First-principles data

r2SCAN+rVV10 run on hydroxylated α-cristobalite SiO2(101) (single silanols, 4.9 OH/nm²), O atom (in C3H11HfO6Ti; bonded to H and Hf; one of 2 alike) of the adsorbed product of the step Hf-O-H* + Ti(OMe)4 → Hf-O-Ti(OMe)3* + MeOH (earlier: HfCl4 binds at O-H and loses Cl as HCl, then H2O replaces the grafted group's Cl with OH, releasing HCl (three times)), at a coverage of 0.61/nm² (remark: the product may have lower forms) finished: bond length O-H = 0.96 Å, bond length O-Hf = 1.93 Å, height above the adsorbate-free surface's top heavy atom = 2.6 Å